{"compound": "CsHgInCl6", "space_group": "P312", "system": "(11-20) surface plane, 13.5 Å film", "method": "HSE06 hybrid DFT", "electron affinity [eV]": 3.87}
{"compound": "Cd3Hg2Se5", "space_group": "R3m", "system": "(11-20) surface plane, 8.6 Å film", "method": "HSE06 hybrid DFT", "electron affinity [eV]": 4.31}